Calculated properties

SiCl$_3$ adsorbed on the Si/Ti-terminated Ti$_5$Si$_3$(0001) surface / rev-vdW-DF2 (remark: this method missed its lab check; the program warned about an electronic state) / formation energy w.r.t. HCl(g) + SiH$_4$(g) + H$_2$(g): -5.14 eV
amorphous In-Ga-O (In:Ga = 2:1) containing one interstitial O$_2$ molecule, at a site beside a void where it rests at charge 0 as a triplet O2 molecule, with O bonded to In at 2.33 Å, In at 2.52 Å, and O bonded to In at 2.64 Å, In at 2.65 Å, Fermi level at the conduction band minimum, against O2 gas / HISS (remark: a learned potential made the glass; not checked against measurements, and a related check on crystals missed; without dispersion; one site in one model) / E^f (q = -1): 0.54 eV / E^f (q = -2): -0.95 eV
O atom adsorbed on Ru(0001) at a F precoverage of 11.8 nm⁻², surface cell area 1.02 nm² / r²SCAN+rVV10//rev-vdW-DF2 (remark: the same calculation in rev-vdW-DF2 missed its lab check on clean surfaces) / formation energy referenced to gas-phase H$_2$O and H$_2$: 0.47 eV / ΔΔE_ads vs. clean surface (positive = weaker binding): 1.19 eV
O-site N dopant in amorphous InGaZnO (In/Ga/Zn = 1/1/4), original site bonds O–Ga 1.83 Å, O–Zn 1.98 Å, O–In 2.05 Å, E$_F$ = E$_{CBM}$, chemical potentials from ½N$_2$ and ½O$_2$ / DFT-HSE06 (remark: a learned potential made the glass; not checked against measurements, and a related check on crystals missed; one site in one model; includes a lasting rearrangement of the glass) / E^f (q = +1): 4.93 eV
a Ge vacancy near the interface of SiO2 on Ge(001), 0.8 Å into the Ge from interface 1, at a site bonded to 2 Ge + 2 O, Fermi level at the VBM of Ge, against Ge / DFT-r2SCAN (remark: one site in one model; a nearby site is lower; a lower state of another sort isn't counted; includes a wider rearrangement of the stack; not converged with the cell's size; not checked against measurements) / defect formation energy E$_f$ for q = -2: 2.67 eV
CH3C(C)NC(CH2)NC(CH2)CH2 adsorbed on Al/Cu-terminated η2-CuAl(001) (axes b < c < a) / r²SCAN+rVV10//rev-vdW-DF2 (remark: the same calculation in rev-vdW-DF2 missed its lab check) / formation energy w.r.t. CH$_4$(g) + NH$_3$(g) + H$_2$(g): 9.78 eV
atomic Al adsorbed on Al-terminated RuAl(100) precovered with 14.9 Al per nm², surface cell area 1.61 nm² / rev-vdW-DF2 (remark: this method missed its lab check on clean surfaces; the layer is metastable) / E$_f$ vs. bulk Al: -0.02 eV
interstitial oxygen in amorphous indium gallium zinc oxide (In:Ga:Zn = 2:1:3), at a site where it rests at charge 0 as a peroxide ion, with O bonded to Zn at 2.01 Å, Ga at 2.13 Å, Zn at 2.39 Å, and O bonded to Zn at 1.98 Å, Zn at 2.09 Å, In at 2.50 Å, Fermi level at the conduction band minimum, against ½O2 / HSE06 (relaxed in HSE06) (remark: a learned potential made the glass; not checked against measurements, and a related check on crystals missed; one site in one model) / E^f (q = 0): 0.59 eV / E^f (q = -1): 0.49 eV